Simulation summary

rev-vdW-DF2 predicts that SiH2N(CH3)2(a) → N(CH3)2(a) + SiH2(a) at the Si-terminated Mo5Si3(110) surface has a N-Si distance in the transition state (breaking bond) of 2.69 Å, a magnitude of the transition state's imaginary frequency (rigid slab) of 180 cm-1, a net Bader charge on the adsorbate in the transition state of -0.65 e and a zero-point correction to the forward barrier of -0.04 eV.